Computed values

CuAl2 (I4/mcm), random distribution of Ag on the Al sublattice, 9% of Al sites, equivalent to 6.2 per 100 total lattice sites by DFT-PBEsol -> closest Ag···Ag contact 2.77 Å, closest Ag···Cu contact 2.61 Å, closest Ag···Al contact 2.63 Å, closest Cu···Cu contact 2.35 Å, closest Cu···Al contact 2.47 Å, closest Al···Al contact 2.68 Å
Al-substituting Mo at the [001] symmetric tilt Σ5 (210) grain boundary in CsCl-type RuAl, areal solute density 1/1.19 nm⁻² by DFT (r2SCAN) (remark: not checked against measurements) -> minimum segregation energy over all sites, relative to a substitutional site in bulk RuAl (negative if bound) -0.01 eV